Computed values

Formula, Case, Functional, Remark, ΔE_ads relative to ½ [Al(CH3)2Cl]2(g) [eV]
"AlMe2Cl adsorbed on Si(100)-(2×1), with one Cl on each dimer atom", "coverage 0.85 per nm², intact", rev-vdW-DF2//r2SCAN+rVV10, "not checked against measurements; at best metastable, as a reacted form is lower in r2SCAN+rVV10", 0.28